Task: estimate the r²SCAN result for MoFePt14 (P4/mmm).
Answer: lattice constant a 5.555 Å and lattice constant c 7.845 Å

Task: estimate the PBEsol result for an Ag atom occupying a vanadium lattice site (Ag_V) in GdVO4 (I4_1/amd, No. 141) (1 in 6).
Answer: lattice constant a 7.184 Å, lattice constant c 6.365 Å, mean distance from the doped site to its 4 nearest neighbours 1.924 Å and change in volume per atom 1.075 %

Q: What does HSE06 give for rock-salt RaO?
A: The lattice constant a is 5.713 Å, the density is 8.622 g/cm³, the mean distance to the nearest neighbour is 2.856 Å and the shortest distance between two atoms is 2.856 Å.

Task: estimate the r²SCAN result for a Ru atom occupying a Sn lattice site (Ru_Sn) in ilmenite-type CdSnO3 (1 in 8).
Answer: lattice constant a 5.477 Å, lattice constant c 15.04 Å, mean distance from the doped site to its 6 nearest neighbours 2.017 Å and change in volume per atom -0.647 %

Q: What does r2SCAN+D3(BJ) give for P substituting for As in As2S5 (C2/c) (1 in 8)?
A: The lattice constant a is 14.21 Å, the lattice constant b is 8.612 Å, the lattice constant c is 6.174 Å, the mean distance from the doped site to its 3 nearest neighbours is 2.148 Å and the change in volume per atom is -0.635 %.

Q: What does r²SCAN give for YCuAs2 (C2/m, No. 12)?
A: The lattice constant a is 5.483 Å, the lattice constant b is 5.484 Å and the lattice constant c is 10.34 Å.

Q: What does HSE06+D3 give for a P atom occupying an O lattice site (P_O) (1-fold site) in SeO2 (P2_12_12_1, No. 19) (1 in 16)?
A: The lattice constant a is 4.317 Å, the lattice constant b is 5.315 Å, the lattice constant c is 8.441 Å, the mean distance from the doped site to its nearest neighbour is 2.287 Å and the change in volume per atom is 6.516 %.

Q: What does r²SCAN give for an Y atom occupying a Ru lattice site (Y_Ru) in B2 TiRu (Pm-3m, No. 221) (1 in 16)?
A: The lattice constant a is 3.095 Å, the mean distance from the doped site to its 8 nearest neighbours is 2.798 Å and the change in volume per atom is 2.769 %.